## monoclinic BiScO4 in P2/c, monoclinic
DFT-HSE06 results
enthalpy of formation: -1.97 eV/atom

## MgHg2Te3 in Imm2, temperature: 300
Boltzmann equation in the hybrid HSE06 results
direction-averaged lattice thermal conductivity κ_lat at 300 K from the HSE06 phonon BTE: 1.21 W m⁻¹ K⁻¹
smallest principal value of the HSE06 BTE lattice thermal conductivity tensor at 300 K: 1.03 W m⁻¹ K⁻¹
lattice thermal conductivity anisotropy ratio κ_max/κ_min at 300 K (BTE, HSE06): 1.34
HSE06-BTE average phonon linewidth normalized by frequency at 300 K: 4.90 %
relative coherence contribution to the lattice thermal conductivity at 300 K (BTE, HSE06): 6.00 %

## monoclinic La6Ir2O in P21/c, monoclinic
DFT-r2SCAN results
intermediate principal plasma energy normalized to the largest: 0.92
solar absorptance of a flat surface: 42 %
light transmittance τv of a layer of thickness 200 nm under daylight illumination: 0.00 %
localized surface plasmon resonance quality factor −ε1/ε2 at 555 nm: 0.18
spectral reflectance at 555 nm: 48 %
reflectivity difference ΔR between polarisations at λ = 555 nm: 10 points

## monoclinic ordered Mg0.8Hg0.2S in C2/m, monoclinic
G0W0 with spin-orbit coupling results
calculated bandgap: 3.53 eV